DFT results

At the r²SCAN level, a Ga atom (neighbours O at 1.80, 1.83 and 1.84 Å; nearest metal Ga at 2.60 Å; 1.94 Å from the defect) at an O vacancy (charge +1; the missing O was bonded to 3 Ga; nearest metals Ga at 1.6 Å, Ga at 1.9 Å, Ga at 2.7 Å, Zn at 3.2 Å and Zn at 3.2 Å) in amorphous Ga-Zn oxide (Ga:Zn = 1:1) (remark: a learned potential made the glass; this form is never the stable one in HSE06) shows a N_s↑ − N_s↓ in the atom's PAW sphere of 0.038 electrons, an atomic p spin population (PAW sphere) of 0.080 electrons and a d-projected spin population within the atomic PAW sphere of 0.017 electrons.
At the CCSD(T)//ωB97X-D3(BJ) level, the gas-phase dissociation c-C5H10 → C5H9 (SMILES [CH]1CCCC1) + H (parent molecule: cyclopentane) (remark: not checked against measurements) shows a ΔE_diss(0 K) of 4.09 eV.
At the r²SCAN level, Mo on Ni's site next to a vacancy of Ni in MnP-type NiSi (Pnma) (in the lowest form on its migration path) (remark: a rival form or path lies close; not checked against measurements) shows an algebraically smallest eigenvalue of P_ij, the elastic dipole tensor (positive if the crystal expands) of -2.3 eV, a P_2, elastic dipole tensor eigenvalue with P_1 ≤ P_2 ≤ P_3 (positive for expansion) of 1.6 eV and a maximum eigenvalue of the elastic dipole tensor P_ij (positive = expansive) of 9.2 eV.
According to r2SCAN-D4//ωB97X-D3(BJ), gaseous Mo(iPrCp)H2 (name: dihydrido(isopropylcyclopentadienyl)molybdenum) (remark: not checked against measurements) has a vertical IP of 7.49 eV, an ionization energy (adiabatic, cation rearranged) of 6.39 eV and an EA (vertical) of 0.77 eV.
According to transition-state theory on optB88-vdW//r2SCAN+rVV10, the reaction MoOCl4 → MoOCl3* + Cl* at a full inhibitor layer of butanethiol (bound by BuSH → C4H9* + S* + ½ H2; 2.7 per nm²) on clean W(110) (supercell area 1.48 nm², p_gas = 10 Pa) (remark: not checked against measurements; an unconfirmed saddle; the inhibitors move aside, over an unknown barrier; with estimated vibrations) has an Arrhenius parameter E_a for the rate constant from the adsorbed state at 400 °C of 0.50 eV, a log10 of the surface reaction rate constant relative to the adsorbed state, k in s⁻¹, T = 400 °C of 9.5, a lg(k_rev/s⁻¹), T = 400 °C of 4.0 and a lg of the reactive collision probability at the surface at 400 °C of 0.0.
At the r2SCAN+rVV10 level, the reaction Ge2H6(g) → Ge2H5* + H* (dissociative adsorption) at the two atoms of one dimer (bare Si and bare Si) on 2×1-reconstructed Si(001) with all other surface sites terminated by Cl (slab area 2.36 nm² per cell) shows a change in outward electric dipole moment per cell on forming the activated complex from the unreacted surface of 0.52 e Å, a Hirshfeld partial charge of the reacting Ge at the TS of 0.26 e, a Hirshfeld partial charge of the reacting H at the TS of -0.07 e and a change in the cell's outward dipole (with the products adsorbed, from the surface before the step) of 0.17 e Å.
According to r2SCAN + a Boltzmann size-effect model, orthorhombic Pd₂B (Pnnm) (single-crystalline, (010) top surface, in-plane current with I ⟂ [001], specularity parameter p = 0 at all surfaces) (remark: not checked against measurements; its bulk resistivity comes from a calculation that missed its lab check) has a square-wire resistivity at 295 K and 5 nm linewidth of 38.6 μΩ-cm, a square-wire resistivity at 295 K and 10 nm linewidth of 23.6 μΩ-cm and a square-wire resistivity at 295 K and 20 nm linewidth of 16.2 μΩ-cm.
According to RPBE, trigonal Pd₂In₃ (P-3m1) (remark: not checked against measurements) has an electron-phonon coupling constant λ of 0.305, a transport e-ph coupling strength in the a direction, λ_tr,a of 0.315, a transport EPC constant λ_tr (c axis) of 0.308 and an ω_ln (log-averaged phonon frequency) of 9.66 meV.
At the HSE06 level, N on O's site in amorphous In-Ga-Zn oxide (In:Ga:Zn = 1:1:4) (at an O site originally bonded to Zn at 1.87 Å, Zn at 1.92 Å, Zn at 1.93 Å, In at 2.24 Å) (remark: a learned potential made the glass; not checked against measurements, and a related check on crystals missed; one site in one model) shows an O vacancy filling energy relative to ½N₂ (q = 0 empty, q = -1 filled, E_F at the CBM, negative if exothermic) of 1.13 eV and an O vacancy filling energy relative to ½N₂ (q = +2 empty, q = -1 filled, E_F at the CBM, negative if exothermic) of 0.16 eV.
At the r2SCAN ΔSCF on r2SCAN+rVV10 geometries level, a surface O atom (bonded to 2 Si; 1.9 Å below the surface's top heavy atom; one of 12 alike) of α-cristobalite SiO2(101) with 4.9 single silanols per nm² (remark: its lab check passed, but had no case like this) shows an O 1s core ionization energy (vacuum-level reference, calibrated using one measured peak) of 538.04 eV, an O 1s BE shift from the substrate signal of 0.07 eV, an initial-state contribution to the O 1s core-level shift relative to the substrate peak of -0.04 eV and a final-state contribution to the O 1s core-level shift relative to the substrate peak of 0.11 eV.
At the PBEsol on r2SCAN+rVV10 geometries level, anatase TiO2 with 4 Sc for Ti and 2 O vacancies in 8 formula units (lowest arrangement found, stress-free, space group C2/m, the ideal anatase cell's axes a ≤ b) (remark: not checked against measurements; the anatase cell is partly reconstructed) shows a mean O Born charge Z* parallel to a of -2.41 e, an average Z*_bb(O) of -2.54 e and an average c-axis Born charge of oxygen of -2.70 e.
At the ωB97M-V//r2SCAN+rVV10 level, the reaction AlBr2* + F* → Al vacancy + AlFBr2(g) at a top Al atom (originally bonded to 5 F) on five-coordinate site of α-AlF₃(01-12) (1.92 nm^2 surface supercell) (remark: not checked against measurements; a state may be metastable) shows a desorption energy of the volatile etch product of 4.38 eV.
At the PBEsol on r2SCAN geometries level, an additional rhodium atom in the amorphous Ru₈₀P₂₀ matrix (relaxation started from the biggest holes in the network, averaged over sites) (remark: the same calculation in r2SCAN missed its lab check; a learned potential made the glass; some hops don't start from their lowest state; other atoms move most in some hops; some hops end in hardly any well; single hops understate the barrier to diffusion) shows a smallest single-jump activation barrier of 1.17 eV.
At the RPBE on rescaled rev-vdW-DF2 geometries level, interstitial N in the subsurface of Si-terminated TaSi₂(10-12) (N coverage of 1.0 atoms/nm², most favorable site 2.15 to 4.3 Å beneath the surface) (remark: the same calculation in rev-vdW-DF2 missed its lab check on pure metals) shows an E_abs = E(host + N) − E(host) − [E(NH₃, gas) − 3/2 E(H₂, gas)] of 2.63 eV and an energy referenced to nitrogen adsorbed on the surface of 2.73 eV.
According to r2SCAN on HSE06 geometries, Cu_Si in 4H-SiC (4H polytype, charge +1, spin 1, on the hexagonal site of Si, about C1 symmetry) has a total spin population on the C atoms of 1.44 electrons, a total spin population on the Cu atoms of 0.45 electrons and a total spin population on the Si atoms of 0.11 electrons.
According to LAK + Boltzmann transport, hexagonal close-packed Ru(10-11) with randomly deposited, annealed O at an areal density of 7.6 atoms/nm² (mean of 2 samples, cut with its top layer 0.34 Å above the next, 105 Å² surface cell) (remark: the same calculation in r2SCAN missed its lab check) has a complement of the specularity parameter, 1 - p (0 for specular scattering) of 0.884, a surface-scattering contribution to the resistivity–thickness product per surface, thick-film limit, averaged over current directions of 7.95 μΩ cm nm, a Δρ·d per surface, thick-film limit, I ∥ [1-210] of 8.07 μΩ cm nm and a Δρ·d per surface, thick-film limit, I ∥ [10-1-2] of 7.82 μΩ cm nm.
At the B2GP-PLYP-D3(BJ)//ωB97X-D3(BJ) level, the gas-phase ion-pair formation e⁻ + AlCl(OiPr) → AlCl⁻ + OiPr⁺ (rearranged) + e⁻ (remark: not checked against measurements) shows a thermodynamic threshold (T = 0 K) of 8.46 eV.
According to r²SCAN, an In atom (bonded to 6 O at 2.14 to 2.27 Å) in amorphous In-Ga-O with In:Ga = 3:1 (quenched structure 3, no defects) (remark: such values missed their lab check, which had only other elements; a learned potential made the glass) has a C_Q (e²qQ/h) of ¹¹⁵In of -137 MHz and an asymmetry η_Q of the quadrupole coupling tensor of 0.39.
According to r2SCAN+rVV10, one HCl molecule in phosphorus-doped oxide (PSG) with 1 P per 8 Si (Si₃₂P₄O₇₄ cell) (diffusion bottleneck of a single cell, in an Si9P1O10 ring, centered 2.14 Å from the closest atom of the guest-free glass, closest contact d(H–O) = 2.06 Å) (remark: the glass is a bond-switching model; for the intact gas, which may also react with the glass; a lower path may be missing) has a site-to-site jump distance across the barrier of 3.2 Å, a maximum net host-atom displacement Δr_max for the jump of 0.7 Å, a single-jump E_a from the less stable side (coarser settings) of 0.06 eV and a ΔE‡ for that one hop from the deeper to the shallower site (coarser settings) of 1.29 eV.
According to optB88-vdW//rev-vdW-DF2, a layer of O adatoms on the Mo/N-terminated β-Mo₂N(001) surface (cell cross-section 1.08 nm^2) (remark: not checked against measurements) has an E_f per adsorbate at 0.9 nm⁻² (average, referenced to O₂(g)) of -3.38 eV, an E_f per adsorbate at 3.7 nm⁻² (average, referenced to O₂(g)) of -3.26 eV, an E_f per adsorbate at 5.6 nm⁻² (average, referenced to O₂(g)) of -3.26 eV, an E_f per adsorbate at 7.4 nm⁻² (average, referenced to O₂(g)) of -3.16 eV, an E_f per adsorbate at 9.3 nm⁻² (average, referenced to O₂(g)) of -3.13 eV and an E_f per adsorbate at 11.1 nm⁻² (average, referenced to O₂(g)) of -3.03 eV.
According to ωB97M-V/SMD//B3LYP-D4 with no outer waters, the aqueous [Fe(C₂O₄)(H₂O)₄]⁺ ion (octahedral, sextet, ligand bound by 2 carboxyl O; ligand, in any protonation state: oxalate) has a HOMO level of -10.288 eV, a LUMO level (possibly a diffuse orbital) of -1.857 eV, a continuum solvation free energy ΔG_solv of -542.9 kJ/mol and a dipole moment μ about the centre of mass of 29.30 D.
According to PBEsol ΔSCF on r2SCAN geometries, an O atom (bonded to 3 Al at 1.75 to 1.88 Å; 3.6 Å into the amorphous Al2O3 from the electrode's outer plane) in a stack of amorphous Al₂O₃ sandwiched between TiN(001) electrodes with 5.2 additional O atoms/nm² (remark: atoms' shifts narrowly missed their lab check; one small model of the interface; the stack has a lower, rebuilt form; the shift's zero is unsure by a few tenths of an eV) has an O 1s BE shift (reference: mean peak position in amorphous Al₂O₃, 3–5.5 Å from the metal) of -0.70 eV, an O 1s binding energy shift due to initial-state effects, relative to the mean over O atoms in the amorphous Al₂O₃ lying 3 to 5.5 Å from the metal of -0.73 eV and a final-state (relaxation) component of the O 1s chemical shift referenced to the mean peak position in amorphous Al₂O₃ at 3 to 5.5 Å from the metal of 0.03 eV.
According to harmonic transition-state theory on r2SCAN+rVV10//rev-vdW-DF2, *Nb(CH₃)₃Cl₂ + *SiCl₃ → *Nb(CH₃)₃Cl + *SiCl₄ on Si-terminated NbSi₂(10-12) (remark: the same calculation in rev-vdW-DF2 missed its lab check on barriers; the surface itself rearranges; only an estimate, as no saddle converged) has a log10(k_f/s⁻¹) at 200 °C, per site at unit coverages of -0.7, a log10(k_f/s⁻¹) at 300 °C, per site at unit coverages of 1.8, a log10(k_f/s⁻¹) at 400 °C, per site at unit coverages of 3.6 and a common logarithm of the rate constant of the back reaction in s⁻¹ per site, at 300 °C and unit coverages of 2.9.
According to r2SCAN with semicore states, an O atom (bonded to 2 In and 2 Ga at 1.89 to 2.24 Å) in amorphous In-Ga-O with In:Ga = 1:2 (quenched structure 1, no defects) (remark: such values missed their lab check; a learned potential made the glass) has a ¹⁷O quadrupole coupling constant (C_Q) of 3.11 MHz.
At the harmonic transition-state theory on optB88-vdW//rev-vdW-DF2 level, the reaction Ni(dmap)* → Ni* + dmap* on Si-terminated NiSi2(111) (dmap: 1-dimethylamino-2-propoxide) (remark: the same calculation in rev-vdW-DF2 missed its lab check on barriers; no saddle was found on the path) shows a log10 of the forward rate coefficient in s⁻¹ at 200 °C of 8.7, a log10 of the forward rate coefficient in s⁻¹ at 300 °C of 9.8, a log10 of the forward rate coefficient in s⁻¹ at 400 °C of 10.6 and a common logarithm of the rate constant of the back reaction in s⁻¹ per site, at 300 °C and unit coverages of 11.4.
According to binary-encounter-Bethe (BEB) theory on Hartree-Fock orbitals with an ωB97M-V threshold, gaseous HfEtCl (name: chloro(ethyl)hafnium) (remark: not checked against measurements; Hartree-Fock's electronic state may differ from DFT's; the spin-orbit correction may lower a closed shell slightly too much) has a peak value of the total electron ionisation cross-section Q_ion of 14.0 Å² and a position of the maximum in the electron ionisation cross-section of 64 eV.
According to RPBE, ε1-Cu₃Ge (Pmmn) (axes labelled so that a is shorter than b) (remark: not checked against measurements) has an electron-phonon coupling constant λ of 0.339, a transport e-ph coupling strength in the a direction, λ_tr,a of 0.350, a transport e-ph coupling strength in the b direction, λ_tr,b of 0.350, a transport EPC constant λ_tr (c axis) of 0.361 and an ω_ln (log-averaged phonon frequency) of 13.2 meV.
At the PBE0-D3(BJ) level, the gas-phase reaction AsH2(NEt2) → AsH + HNEt2 (remark: not checked against measurements) shows a reaction enthalpy change, ΔH_rxn (298 K) of 119.0 kJ/mol and a ΔrS(298 K, 1 bar) of 153 J/(mol K).
According to optB88-vdW//rev-vdW-DF2, the reaction SiHI2* → SiI2* + H* on Ru/Si-terminated CsCl-type RuSi(110) (remark: not checked against measurements) has a reaction energy with each species adsorbed separately of 0.48 eV.
At the rev-vdW-DF2 level, Ta((CH3)3CN)(HN(CH3)2)(N(CH3)2)2(NH) adsorbed on N-terminated ε-TaN(10-11) shows a maximum C–N bond distance in the adsorbate of 1.49 Å and a C–H bond length in the adsorbate of 1.15 Å.
At the r2SCAN ΔSCF on r2SCAN+rVV10 geometries level, a Si atom (in H4Si2; bonded to 2 H and Si, and to 3 Co of the surface; one of 2 alike) of reacted Si2H6 (split into H4Si2 (on Co) and 2 × H (on Co)) on clean Co(0001) (1.19 nm⁻² coverage) (remark: its lab check passed, but had no case like this; other products may be lower) shows a Si 2p3/2 core-electron binding energy (CEBE) from E_F on a scale anchored to one measured line of 99.37 eV.
At the r2SCAN+rVV10 level, Lu-doped wurtzite AlN with Lu on 33.3% of cation sites ((0001) film, -2% biaxial strain, one Al₃₂Lu₁₆N₄₈ SQS) (remark: not checked against measurements) shows a piezoelectrically stiffened longitudinal sound velocity along the c axis of 6.85 km s⁻¹.